Computed values

Calculations on Ga8RuY2 in P4/mmm, tetragonal with r²SCAN yield a partial DOS of Y 4d states at EF per eV and Y atom of 0.32, a partial DOS of Ru 4d states at EF per eV and Ru atom of 0.45, a partial DOS of Ga 4s states at EF per eV and Ga atom of 0.044 and a partial DOS of Ga 4p states at EF per eV and Ga atom of 0.18.

Calculations on CuPd6Ni in P4/mmm, tetragonal with r²SCAN yield a partial DOS of Ni 3d states at EF per eV and Ni atom of 1.53, a partial DOS of Pd 4d states at EF per eV and Pd atom of 1.01 and a partial DOS of Cu 3d states at EF per eV and Cu atom of 0.21.

Calculations on RhTa5 in C2/m, monoclinic with r²SCAN yield a partial DOS of Ta 5d states at EF per eV and Ta atom of 0.49 and a partial DOS of Rh 4d states at EF per eV and Rh atom of 0.27.

Calculations on Au6Sc5Ca in Immm, orthorhombic with r²SCAN yield a partial DOS of Ca 3d states at EF per eV and Ca atom of 0.40, a partial DOS of Sc 3d states at EF per eV and Sc atom of 0.78 and a partial DOS of Au 5d states at EF per eV and Au atom of 0.081.

Calculations on Rh4Fe3Ge in P4/mmm, tetragonal with r²SCAN yield a partial DOS of Fe 3d states at EF per eV and Fe atom of 0.42, a partial DOS of Rh 4d states at EF per eV and Rh atom of 0.30, a partial DOS of Ge 4s states at EF per eV and Ge atom of 0.025 and a partial DOS of Ge 4p states at EF per eV and Ge atom of 0.16.

Calculations on ScLa3Ge2 in Immm, orthorhombic with r²SCAN yield a partial DOS of La 5d states at EF per eV and La atom of 0.77, a partial DOS of La 4f states at EF per eV and La atom of 0.090, a partial DOS of Sc 3d states at EF per eV and Sc atom of 1.05, a partial DOS of Ge 4s states at EF per eV and Ge atom of 0.009 and a partial DOS of Ge 4p states at EF per eV and Ge atom of 0.17.

Calculations on HfTaIr in Pmmn with r²SCAN yield a partial DOS of Hf 5d states at EF per eV and Hf atom of 0.56, a partial DOS of Ta 5d states at EF per eV and Ta atom of 0.82 and a partial DOS of Ir 5d states at EF per eV and Ir atom of 0.32.

Calculations on Zn2IrCa2 in Immm, orthorhombic with r²SCAN yield a partial DOS of Ca 3d states at EF per eV and Ca atom of 0.36, a partial DOS of Ir 5d states at EF per eV and Ir atom of 0.35 and a partial DOS of Zn 3d states at EF per eV and Zn atom of 0.012.

With r²SCAN, we obtain for CuPt6Ti5 in Immm, orthorhombic a partial DOS of Ti 3d states at EF per eV and Ti atom of 0.85, a partial DOS of Pt 5d states at EF per eV and Pt atom of 0.23 and a partial DOS of Cu 3d states at EF per eV and Cu atom of 0.15.

Calculations on In5Se in C2/m, monoclinic with r²SCAN yield a partial DOS of In 5s states at EF per eV and In atom of 0.085, a partial DOS of In 5p states at EF per eV and In atom of 0.28 and a partial DOS of Se 4p states at EF per eV and Se atom of 0.16.

Calculations on CoFe2B2 in P4/mbm, tetragonal with r²SCAN yield a partial DOS of Fe 3d states at EF per eV and Fe atom of 0.72, a partial DOS of Co 3d states at EF per eV and Co atom of 0.64 and a partial DOS of B 2p states at EF per eV and B atom of 0.16.

With r²SCAN, we obtain for ZnAu2Ca2 in Immm, orthorhombic a partial DOS of Ca 3d states at EF per eV and Ca atom of 0.36, a partial DOS of Au 5d states at EF per eV and Au atom of 0.049 and a partial DOS of Zn 3d states at EF per eV and Zn atom of 0.005.